compound  space group  system  theory  result
4H-Ge  P63/mmc  -  PBE  lowest optical phonon at the zone centre (negative if imaginary) 47.40 cm⁻¹
AlI3O9  P63, #173  -  r²SCAN  lowest optical phonon at the zone centre (negative if imaginary) 77.46 cm⁻¹; mean electronic relative permittivity 3.768; long-wavelength refractive index (mean over directions) 1.941; birefringence (extraordinary less ordinary index) -0.089
Al3As2Sb  P3m1, #156  -  PET-OMat-S+D3(BJ) (machine-learned potential)  lowest optical phonon at the zone centre (negative if imaginary) 49.32 cm⁻¹
In2Ni3  R-3m, #166  -  PET-OMat-S (machine-learned potential)  lowest optical phonon at the zone centre (negative if imaginary) 79.38 cm⁻¹
GaInN2  R3m, #160  -  PBEsol  lowest optical phonon at the zone centre (negative if imaginary) 102.9 cm⁻¹
Zr5CN4  C2/m  -  MACE-MPA-0 (machine-learned potential)  lowest optical phonon at the zone centre (negative if imaginary) 129.0 cm⁻¹
Sc2ZnS2Se2  Cmm2, #35  -  SevenNet-0+D3(BJ) (machine-learned potential)  lowest optical phonon at the zone centre (negative if imaginary) 68.66 cm⁻¹
AlScO3  Cm, #8  -  rigid-ion Morse (force field)  lowest optical phonon at the zone centre (negative if imaginary) 97.73 cm⁻¹
TiVCN  P4/mmm, #123  -  GFN1-xTB (tight binding)  lowest optical phonon at the zone centre (negative if imaginary) 234.6 cm⁻¹
TaPb2ScO6  Amm2, #38  under biaxial strain of +3.6% in the (010) plane, other dimensions fixed  PBEsol  lowest optical phonon at the zone centre (negative if imaginary) 42.68 cm⁻¹
GeSSe  P3m1  -  RPBE+D3  lowest optical phonon at the zone centre (negative if imaginary) 139.0 cm⁻¹
TlI  -  isolated sheet, under an in-plane biaxial strain of +6%  r²SCAN+rVV10  lowest optical phonon at the zone centre (negative if imaginary) 17.26 cm⁻¹
CdKSb  P4/nmm, #129  +3% (001) biaxial strain  WC  lowest optical phonon at the zone centre (negative if imaginary) 38.93 cm⁻¹
BaAlSiH  P3m1  -2.4% biaxial strain in the (0001) plane  PBE  lowest optical phonon at the zone centre (negative if imaginary) 139.2 cm⁻¹
GaInAs2  P3m1, #156  -1.5% (0001) biaxial strain  LDA  lowest optical phonon at the zone centre (negative if imaginary) 43.21 cm⁻¹
MgGeZnO3  P3m1  -  SevenNet-0 (machine-learned potential)  lowest optical phonon at the zone centre (negative if imaginary) -110.5 cm⁻¹